First-principles data

RPBE//rev-vdW-DF2 gives the reaction Co(CO)3(NO)* → Co(CO)2(NO)* + CO* on Co/Si-terminated CoSi(100) precovered with 3.4 CO per nm² (1.17 nm² cell) (remark: an adsorbed state may be short-lived; it may split as it lands; no saddle, as the path falls straight to the products; further bonds break past the saddle) an energy of the proposed path's top above the adsorbed reactant of 0.36 eV.